r2SCAN+rVV10 gives Tl2BiPuS4 in P2/m a minimum Pu–S interatomic distance of 2.80 Å, a minimum Bi–S interatomic distance of 2.83 Å and a minimum Tl–S interatomic distance of 3.19 Å.
DFT-r2SCAN predicts that Hf6GaSn in Pm-3 has a bulk modulus K of 116 GPa.
DFT-r2SCAN gives Rb2FePu3O12 in C2/m a magnitude of the Fe spin magnetic moment with spin-orbit coupling of 3.70 μB and a total spin magnetic moment with spin-orbit coupling of 9.70 μB per formula unit.
DFT-r2SCAN predicts that NbMo5 in C2/m has a shortest Mo–Mo distance of 2.73 Å and a minimum Nb–Mo interatomic distance of 2.74 Å.
DFT-r2SCAN gives V6GaAl5 in Immm a DOS at the Fermi level of 0.36 per eV per atom.
DFT-r2SCAN gives SrMgF4 in P2_1/c (remark: elastically unstable) a C44 of 55.0 GPa, a C55 of 24.5 GPa, a C66 of -2.6 GPa, a C15 of -8.2 GPa, a C25 of -6.9 GPa and a C35 of -14.5 GPa.
DFT-r2SCAN gives BaCu6Te6Se in P2 a C44 of 26.8 GPa, a C55 of 32.0 GPa, a C66 of 27.9 GPa, a C15 of 0.9 GPa, a C25 of -3.3 GPa and a C35 of 2.6 GPa.
DFT-HSE06 predicts that ordered ZnSe0.2S0.8 in I-4m2 has a computed energy gap of 3.05 eV.
r2SCAN+rVV10 predicts that Sr3CrP3 in Cmce has a c-axis electron effective mass of 1.8 m0, an electron effective mass along b of 1.8 m0 and a m_e* along a of 2.6 m0.
DFT-r2SCAN predicts that Zr5Zn4Al in P4/mmm has an absorptive part of the interband relative permittivity at 3 eV of 16 and an absorptive part of the interband relative permittivity at 5 eV of 6.7.
r2SCAN shifted to the HSE06 gap predicts that LiLa2TcO6 in P21/c has a static refractive index n(0) of 2.52, an ε_inf of 6.35, a refractive index at 589 nm of 1.06, a zero-frequency electronic birefringence Δn(0) of 0.238, a Δn at 589 nm of 1.097 and an absorption threshold for vertical transitions at α = 1 μm⁻¹ of 1.52 eV.
DFT-r2SCAN gives Sr4PdPt3 in Pmm2 a bulk modulus K of 52 GPa.